First-principles data

According to HSE06 on r2SCAN geometries, a Zn atom (bonded to 4 O at 1.98 to 2.00 Å) in amorphous In-Zn oxide (In:Zn = 1:1) (defect-free, quenched sample 4) (remark: such values missed their lab check; a learned potential made the glass) has a quadrupole coupling C_Q of ⁶⁷Zn of -11.2 MHz.
According to GGA-PBEsol, the band of the N-H stretch of weakly hydrogen-bonded NH bonded to two Si (one mode per cell) at the reacting site before the step N-H* + Hf(NEtMe)4 → N-Hf(NEtMe)3* + HNEtMe on β-Si3N4(0001) functionalized with NH2 at 6.0/nm² and NH at 6.0/nm² (1.5 nm² cell) (remark: such values missed their lab check in r2SCAN+rVV10) has a harmonic wavenumber of 3162 cm-1.
At the HSE level, As on O's site in α-SnO (P4/nmm) (remark: this charge state isn't settled) shows a distance from the As atom to its nearest neighbour, Sn (charge +1) of 2.57 Å and a displacement of the As atom from the lattice site (charge +1) of 0.24 Å.
At the harmonic transition-state theory on RPBE//rev-vdW-DF2 level, the dissociation of adsorbed CH2CHCHCHO into adsorbed CH2CHCHCO and H on Ir(211) shows a log10 of the forward rate constant in s⁻¹ (200 °C) of 7.1, a log10 of the forward rate constant in s⁻¹ (300 °C) of 8.2, a log10 of the forward rate constant in s⁻¹ (400 °C) of 8.9 and a log10 of the backward rate constant in s⁻¹ (300 °C, per site at unit coverages) of 5.5.